1. amorphous InGaZnO4 quenched at 270 K/ps, Zn atom (neighbours O at 1.88, 1.95 and 2.05 Å; H at 1.75 Å; nearest metal Zn at 2.62 Å; 1.75 Å from the defect) at an O vacancy holding two H (charge 0; as two H on metals; the missing O was bonded to 1 In, 1 Ga and 2 Zn; nearest metals Ga at 1.8 Å, Zn at 2.0 Å, In at 2.2 Å, Zn at 2.3 Å and In at 3.6 Å): HSE06 ΔSCF on r2SCAN geometries (remark: not checked against measurements; a learned potential made the glass) core-level Zn 2p binding-energy shift (relative to its element's mean in the defect-free film) 0.16 eV